First-principles data

Calculations on Y3Pt4Ge6 in P21/m with r²SCAN yield a mass density of 9.96 g/cm^3, a formation energy with respect to competing phases of 0 meV/atom, an E_coh per atom of 5.43 eV per atom and a N(EF) of 0.34 per eV per atom.
Calculations on LiCrGe₂O₆ in C2/c, #15 with r²SCAN+U yield a mass density of 4.47 g/cm^3 and a formation energy with respect to competing phases of 43 meV/atom.
With r²SCAN, we obtain for Cd2SiO4 in R-3 a mass density of 5.29 g/cm^3, a formation energy with respect to competing phases of 62 meV/atom and an E_coh per atom of 4.61 eV per atom.
Calculations on Fe₃Ir₈ in C2/m, #12 with r²SCAN yield a mass density of 18.77 g/cm^3, a formation energy with respect to competing phases of 27 meV/atom, an E_coh per atom of 6.55 eV per atom and a N(EF) of 0.68 per eV per atom.
Calculations on Fe₂Mo₃O₁₂ (ferric molybdate) in Pbcn, #60 with r²SCAN+U yield a mass density of 3.49 g/cm^3 and a formation energy with respect to competing phases of -12 meV/atom.
Calculations on orthorhombic dinickel germanide with r²SCAN yield a mass density of 9.10 g/cm^3, a formation energy with respect to competing phases of 3 meV/atom, an E_coh per atom of 4.65 eV per atom and a N(EF) of 0.51 per eV per atom.
Calculations on Ta3WTe2S6 in Imm2 with rev-vdW-DF2 yield a mass density of 7.74 g/cm^3, a formation energy with respect to competing phases of 68 meV/atom and a N(EF) of 0.52 per eV per atom.
With r²SCAN+D4, we obtain for GeH₄ (germane) in P2₁2₁2₁, #19 a mass density of 1.91 g/cm^3 and a formation energy with respect to competing phases of 99 meV/atom.
Calculations on HfTaN in P4/nmm, #129 with r²SCAN yield a mass density of 14.69 g/cm^3, a formation energy with respect to competing phases of 48 meV/atom, an E_coh per atom of 7.60 eV per atom and a N(EF) of 0.44 per eV per atom.
In the lab, GeS2 (Fdd2) shows a density of 2.94 g/cm³ (orthorhombic, 287 K). In the lab, GeS2 (phase not stated) shows a cohesive energy of 3.63 eV per atom (heats of formation). With r²SCAN+rVV10, we obtain for low-temperature germanium disulfide in Fdd2, #43 a mass density of 2.99 g/cm^3, a formation energy with respect to competing phases of 6 meV/atom and an E_coh per atom of 3.80 eV per atom.
With r²SCAN, we obtain for Cr2Rh2N in P4/mmm a mass density of 8.82 g/cm^3, a formation energy with respect to competing phases of 253 meV/atom, an E_coh per atom of 4.71 eV per atom and a N(EF) of 1.02 per eV per atom.
Calculations on SrPd₃O₆ in Cmmm, #65 with r²SCAN yield a mass density of 6.89 g/cm^3, a formation energy with respect to competing phases of -2 meV/atom, an E_coh per atom of 4.21 eV per atom and a N(EF) of 0.07 per eV per atom.
Calculations on Fe₃Rh in Fm3̄m, #225 with r²SCAN yield a mass density of 8.92 g/cm^3, a formation energy with respect to competing phases of 23 meV/atom, an E_coh per atom of 5.00 eV per atom and a N(EF) of 0.28 per eV per atom.
With r²SCAN, we obtain for orthorhombic bismuth metasilicate in Cmc2₁, #36 a mass density of 7.82 g/cm^3, a formation energy with respect to competing phases of 11 meV/atom and an E_coh per atom of 4.91 eV per atom.
With r²SCAN, we obtain for CuAu-I-type platinum manganese a mass density of 13.79 g/cm^3, a formation energy with respect to competing phases of -148 meV/atom and a N(EF) of 0.08 per eV per atom.
Calculations on normandite (NaCaMnTiSi₂O₈F) with r²SCAN+U yield a mass density of 3.48 g/cm^3 and a formation energy with respect to competing phases of -4 meV/atom.